1. CdZnGe2O6 [Pbca]: r²SCAN density 5.74 g/cm³, energy above competing phases 17 meV/atom, cohesive energy 4.43 eV/atom
2. AcBr₃ [P6₃/m]: DD-r²SCANH with spin-orbit coupling computed band gap 6.08 eV
3. ScAgAu₃ [Cm]: r²SCAN energy of formation -0.53 eV/atom
4. Zr₄N₃H [Pm3̄m]: PBEsol with the coupling to phonons Sommerfeld coefficient γ 14.46 mJ/(mol K²)
5. ErSeI [Pmmn]: Boltzmann equation in r²SCAN+rVV10 mean lattice thermal conductivity at 300 K by the Boltzmann equation in r2SCAN 2.74 W/(m K), lattice thermal conductivity in its worst direction at 300 K by the Boltzmann equation in r2SCAN 0.58 W/(m K), share of the lattice thermal conductivity that is tunnelling between modes at 300 K by the Boltzmann equation in r2SCAN 2 %, mean width of the phonons, as a share of their frequency, in r2SCAN with dispersion forces at 300 K 1.4 %, ratio of the lattice thermal conductivity in r2SCAN with dispersion forces at 300 K in the best direction to that in the worst 7.3
6. AuO [P42/mmc]: r²SCAN density 11.71 g/cm³, cohesive energy 3.08 eV/atom, states at Fermi level 0.341 per eV per atom
7. ferroelectric perovskite CdTiO₃ [Pna2₁]: r²SCAN density 6.27 g/cm³, energy above competing phases 26 meV/atom, cohesive energy 5.38 eV/atom; vs measured: CdTiO3 (orthorhombic, Pnma): density = 6.5 g/cm³ (298 K)
8. Tc₃Al [P6₃/mmc]: r²SCAN density 9.33 g/cm³, energy above competing phases 240 meV/atom, cohesive energy 5.70 eV/atom, states at Fermi level 1.05 per eV per atom